First-principles data

gas-phase ion-pair formation e⁻ + SnMeCl2 → SnMeCl⁺ + Cl⁻ + e⁻
functional: CCSD(T)//ωB97X-D3(BJ)
remark: not checked against measurements
thermodynamic threshold energy at 0 K: 7.53 eV

gas-phase dissociative ionization e⁻ + NiH(dmap) → Ni(dmap)⁺ + H + 2 e⁻, dmap: 1-dimethylamino-2-propoxo
functional: B2GP-PLYP-D3(BJ)//ωB97X-D3(BJ)
remark: not checked against measurements
thermodynamic threshold energy at 0 K: 9.19 eV

formation of the IrO2Cl⁺/Cl⁻ ion pair in electron collisions with free IrO2Cl2 molecules
functional: r2SCAN-D4//ωB97X-D3(BJ)
remark: not checked against measurements
thermodynamic threshold energy at 0 K: 8.20 eV

gas-phase dissociative electron attachment e⁻ + nPrSH → CH3CH2CH2S + H⁻, parent molecule: 1-propanethiol
functional: B2GP-PLYP-D3(BJ)//ωB97X-D3(BJ)
remark: not checked against measurements
thermodynamic threshold energy at 0 K: 3.05 eV

formation of the Fe(CO)3⁺/H⁻ ion pair in electron collisions with free FeH(CO)3 molecules
functional: B2GP-PLYP-D3(BJ)//ωB97X-D3(BJ)
remark: not checked against measurements
thermodynamic threshold energy at 0 K: 9.55 eV

the gas-phase dissociative ionization e⁻ + GeH(OH)3 → GeH(OH)2 + OH⁺ + 2 e⁻
functional: B2GP-PLYP-D3(BJ)//ωB97X-D3(BJ)
remark: not checked against measurements
thermodynamic threshold energy at 0 K: 17.44 eV

gas-phase electron-impact dissociative ionization ZrF2(NH2) + e⁻ → F⁺ + ZrF(NH2) + 2e⁻
functional: PBE0-D3(BJ)//ωB97X-D3(BJ)
remark: not checked against measurements; a ground state's spin is unsure
thermodynamic threshold energy at 0 K: 24.30 eV

gas-phase ion-pair formation e⁻ + NMe2 → NMe⁺ (rearranged) + CH3⁻ + e⁻, parent molecule: dimethylaminyl radical
functional: B2GP-PLYP-D3(BJ)//ωB97X-D3(BJ)
remark: not checked against measurements
thermodynamic threshold energy at 0 K: 10.63 eV

formation of the WI2⁺/O⁻ ion pair in electron collisions with free WOI2 molecules
functional: r2SCAN-D4//ωB97X-D3(BJ)
remark: not checked against measurements
thermodynamic threshold energy at 0 K: 13.88 eV

gas-phase dissociative ionization e⁻ + TiMeCl → TiCl⁺ + CH3 + 2 e⁻
functional: PBE0-D3(BJ)//ωB97X-D3(BJ)
remark: not checked against measurements
thermodynamic threshold energy at 0 K: 9.71 eV

gas-phase ion-pair formation e⁻ + SiMe3(StBu) → SiMe2(StBu)⁺ + CH3⁻ + e⁻
functional: r2SCAN-D4//ωB97X-D3(BJ)
remark: not checked against measurements
thermodynamic threshold energy at 0 K: 9.51 eV

gas-phase ion-pair formation e⁻ + Ta(NEtMe) → Ta⁻ + NEtMe⁺ (rearranged) + e⁻
functional: r2SCAN-D4//ωB97X-D3(BJ)
remark: not checked against measurements; an atom's spin-orbit lowering may be too small
thermodynamic threshold energy at 0 K: 8.81 eV